| formula | symmetry | system | theory | remark | result |
|---|---|---|---|---|---|
| the aqueous cleavage of the In-N bond of [In(OH)3-NH2]⁻ (a cluster model of InN in an alkali) by H3PO4 | - | 3 further explicit waters, etchant at 1 mol/L, a path on which the metal first binds the new group | ωB97M-V/C-PCM//B3LYP-D4 | this method missed its lab check; the change with temperature is unreliable; the metal has fewer neighbors than in many solids, so may react far more easily than its film; the metal may hold too few waters; ωB97M-V's barriers on metals are below measured ones | log10 of the Eyring rate constant per bond (s⁻¹) at 80 °C and 1 M etchant 5.6; log10 of the Eyring rate constant per bond (s⁻¹) at 160 °C and 1 M etchant 7.0 |
| In-Ga-Zn oxide (amorphous, 4:1:1 metal atomic ratio) | - | O atom (bonded to 4 In; 3.94 Å from the defect) at interstitial H (charge -1; as H on metal; nearest metals In at 1.8 Å, In at 1.9 Å, Zn at 3.1 Å, In at 3.3 Å and Ga at 3.3 Å) | DFT (r2SCAN) | not checked against measurements; a learned potential made the glass; usually not the lowest form at this charge; without the cell's charged background, about 0.2 eV higher per unit of positive charge; with the core hole its sign may differ | initial-state ΔBE(O 1s) vs. the O mean in the defect-free film -0.13 eV; initial-state oxygen 1s core-electron binding energy minus that of the same atom without the defect 0.03 eV |
| Co$_2$Al$_9$ | P2$_1$/c | relaxed using the r2SCAN functional, a the shortest axis and c the longest | LAK + Boltzmann transport with a constant mean free path | the same calculation in r2SCAN missed its lab check; so anisotropic that a polycrystal's value can lie far from the mean | ordinary Hall coefficient R$_0$ in the weak-field limit at 295 K, averaged over directions (negative for electron-like carriers) 2.67 ×10⁻¹⁰ m³/C |
| Ge in place of one Ni atom 0.7 Å below the Si-terminated NiSi2(111) surface | - | Ge relaxes off the site | RPBE on rescaled rev-vdW-DF2 geometries | the same calculation in rev-vdW-DF2 missed its lab check on pure metals | formation energy of substitutional Ge on the Ni site, referenced to solid Ge and ferromagnetic solid Ni 1.74 eV; impurity segregation energy, E(this site) − E(same site type 3.8 Å deep) -1.90 eV |
| gas-phase dissociative ionization e⁻ + AlCl(SMe) → Al(SMe)⁺ + Cl + 2 e⁻ | - | - | ωB97M-V//ωB97X-D3(BJ) | not checked against measurements | thermodynamic energy threshold E$_{thr}$ at 0 K 11.45 eV |
| La on Zr's site in a stack of orthorhombic Hf0.5Zr0.5O2 between W(001) electrodes with 6.0 more O per nm² | - | in orthorhombic Hf$_{0.5}$Zr$_{0.5}$O$_2$, 8.0 Å from the outermost electrode plane at interface 1, site coordinated by 7 O, areal density 7.5×10¹³ cm⁻² | LAK | one site in one model; not checked against measurements | formation energy at the electrode Fermi level, referenced to dhcp La and hcp Zr 1.14 eV |
| silicon-doped HfO$_2$, antipolar orthorhombic phase (Pbca), dopant concentration 6.25% of cation sites | - | coherent with the (111) plane of the polar phase at 0% biaxial strain, in its own most stable orientation, one SQS supercell (Hf$_{30}$Si$_2$O$_{64}$) | HSE06 on r2SCAN+rVV10 geometries | not checked against measurements | energy referenced to the polar Pca21 film 25.2 meV per formula unit |
| MoSi2 | I4/mmm | cleavage on the (101) plane, C11b structure, cut between atomic planes 0.98 Å apart, with Si outermost on both sides | DFT (r2SCAN) | - | tensile stress across the cleavage plane when rigidly opened by 0.15 Å 20.8 GPa; tensile stress across the cleavage plane when rigidly opened by 0.3 Å 33.0 GPa; tensile stress across the cleavage plane when rigidly opened by 0.45 Å 38.4 GPa; tensile stress across the cleavage plane when rigidly opened by 0.56 Å 39.3 GPa; tensile stress across the cleavage plane when rigidly opened by 0.6 Å 39.2 GPa; tensile stress across the cleavage plane when rigidly opened by 0.8 Å 36.0 GPa |
| dangling bond on an N atom bonded to three Ga, near the Al$_2$SiO$_5$–GaN(0001) interface | - | 1.0 Å into the GaN from interface 2, the N face, (000-1), of GaN against Al2SiO5, total charge 0, reaction: N• + H2 → N-H + H | HISS + transition-state theory with a kT/h prefactor | one path at one site in one model; not checked against measurements | order of magnitude, log10(k/s⁻¹), of the forward rate with zero-point vibrational energy correction at 125 °C 9.3; order of magnitude, log10(k/s⁻¹), of the forward rate with zero-point vibrational energy correction at 400 °C 11.0; base-10 logarithm of the reverse rate constant (s⁻¹) including zero-point energy at 125 °C 4.0; base-10 logarithm of the reverse rate constant (s⁻¹) including zero-point energy at 400 °C 7.9 |
| clean Cu(111) | - | etch step XeF2(g) → F (on 3 Cu) + XeF (on 2 Cu) (XeF2 breaking its Xe-F bond), 0.88 nm² supercell | RPBE//r2SCAN+rVV10 | not checked against measurements | ΔE$_{rxn}$ (separated reactants → product) -1.07 eV |
| SiCl$_4$ adsorbed on fluorinated β-Ga$_2$O$_3$(010) with 2.9 terminal and 8.7 bridging F per nm² | - | non-dissociative adsorption, θ = 0.73 nm⁻² | r2SCAN+rVV10 | the surface is metastable, as it has a lower form; at best metastable, as a reacted form is lower in r2SCAN+rVV10 | surface deformation energy 0.69 eV; E(adsorbate in adsorbed geometry) − E(relaxed free adsorbate) 1.32 eV; interaction energy (E$_{int}$) of the distorted fragments, adsorbate and surface -2.79 eV; nonlocal dispersion contribution to the adsorption energy -0.44 eV; change in zero-point vibrational energy on adsorption 0.03 eV; highest-frequency harmonic mode of the adsorbate 600 cm-1 |
| Cu on the Al site at the coincidence interface between Al$_3$Sc(111) and N-terminated TiN(111) | - | solute coverage 1 atom per 0.87 nm², 1:4 coincidence cell, 0° rotation, TiN strained -3.4% and -3.4% | RPBE | not checked against measurements; an idealized interface, with no sites tried inside the TiN | energy change on moving the solute from a substitutional site in bulk Al$_3$Sc to the most stable segregation site 0.09 eV |
| HfN | Fm$\bar{3}$m | interstitial Al (Al$_{\mathrm{i}}$) diffusion | RPBE on r2SCAN geometries | not checked against measurements | barrier to long-range 3D migration 2.25 eV; solution energy at the highest saddle point, relative to bulk Al 10.84 eV; relative energy of the true interstitial configuration, referenced to the most stable configuration with the atom on a host site 0.65 eV; migration barrier for purely interstitial diffusion, without occupying a host lattice site 1.60 eV |
| Si(100)-(2×1), with one Cl on each dimer atom | - | etch step (*Si)SiCl3 → *SiCl + SiCl2(g) (SiCl2 leaving; once the site has reacted with 2 Cl2; Ge in place of one of the site's Si neighbours), 1.18 nm² cell | transition-state theory on ωB97M-V//r2SCAN+rVV10 | r2SCAN+rVV10 missed its lab check on barriers; includes the strain of a crowded layer | log10(k/s⁻¹) for barrier crossing at 25 °C -3.0; log10(k/s⁻¹) for barrier crossing at 250 °C 3.9; log10(k/s⁻¹) for barrier crossing at 600 °C 7.6 |
| 4H-SiC | - | Mg$_{\mathrm{C}}$, 4H crystal, defect of charge +4, Mg shifted off the k-type C site as in a vacancy-interstitial complex, carrier-phonon scattering omitted, orientation-averaged | HSE06 (partly with r2SCAN force constants) + T-matrix and Boltzmann transport | the same calculation in r2SCAN missed its lab check on dopants that give free carriers; the defect's scattering is probably a little low; from a small supercell, whose images affect the defect strongly; rough, as an atom is too loosely held to be harmonic | defect density threshold for 10% suppression of κ$_{ph}$ at T = 300 K 1.8e+18 cm⁻³; defect density threshold for 50% suppression of κ$_{ph}$ at T = 300 K 3e+19 cm⁻³ |
| amorphous InGaZnO$_4$ with a low mass density of 4.75 g cm⁻³ | - | O atom (bonded to 2 In and 1 Zn at 1.89 to 2.12 Å), quenched, defect-free, sample ID 4 | LAK on r2SCAN geometries | such values missed their lab check; a learned potential made the glass | electric quadrupole coupling constant C_Q of the O-17 nucleus 4.94 MHz |